We ran DFT (r2SCAN) on CaLu3AlSiO9 in #14 and found that its calculated energy gap is 4.72 eV. We ran DFT (r2SCAN) on the zirconium nitride ZrN in #194 and found that its calculated density is 7.23 g/cm³, its energy of cohesion is 7.18 eV/atom and its electronic DOS g(EF) is 0.099 per eV per atom. When ZrN (Fm-3m) is measured, the cohesive energy is 335 kcal/mol. When ZrN (fcc, Fm-3m) is measured, the density is 7.35 g/cm³. When KTaO2F in P3121 is calculated with DFT (r2SCAN), the shear modulus G is 72 GPa and the modulus of elasticity is 185 GPa. We ran the Boltzmann equation for a metal (on r2SCAN's electron-phonon coupling, with PBEsol's spin-orbit correction) on the lanthanum lutetium telluride LaLuTe2 in #166 (spin-orbit: if heavy) and found that its phonon-limited electrical resistivity at 300 K is 39.72 μΩ·cm, its phonon-limited resistivity at 300 K along the most conductive direction (r2SCAN, with any spin-orbit correction) is 38.52 μΩ·cm, its r2SCAN electrical resistivity anisotropy ratio (max/min, including any SOC correction) is 1.05, its electron mean free path λ at 300 K (r2SCAN, with any SOC correction) is 4.5 nm, its electron transport relaxation time τtr at 300 K (Drude model, r2SCAN, incl. any SOC correction) is 6.2 fs and its electrical resistivity of a square nanowire 8 nm wide at 300 K (r2SCAN, with any SOC correction) is 62.2 μΩ·cm. When OsMo2Te4 in P-1 is calculated with r2SCAN+rVV10, the cell volume per atom is 25.3 Å³/atom. We ran DFT (r2SCAN) on the (112) facet of Pd-Zn compound PdZn3 in #139 and found that its work function Φ is 4.69 eV. We ran DFT (r2SCAN) on K4TeO5 in #79 and found that its energy of the next band above the CBM at the same k-point, relative to the CBM is 3.63 eV, its smallest energy separation to the next band among states near the valence band maximum is 0.66 eV, its splitting between the spin-up and spin-down valence band maxima is 0.00 eV and its energy separation between the highest and second-highest valence bands at the VBM k-point is 0.68 eV. When the yttrium copper oxide Y6Cu11O24 in #2 is calculated with r2SCAN+U with the gap of HSE06, with independent particles, the optical constant k of the film at 248 nm is 1.31 and the film RI at 248 nm is 1.77. We ran r2SCAN+U on the sodium copper oxide NaCu3O2 in #72 and found that its cell volume per atom is 12.8 Å³/atom. When RbSb2 in C2/m is calculated with DFT (r2SCAN), the ΔHf is -0.41 eV/atom. When the sodium aluminum telluride NaAlTe2 in #122 is calculated with r2SCAN+rVV10, the calculated density is 3.84 g/cm³ and the energy of cohesion is 3.27 eV/atom. We ran r2SCAN+rVV10 on the (211) facet of rubidium potassium zinc telluride RbKZn3Te4 in #46 and found that its E_surf is 0.36 J m⁻².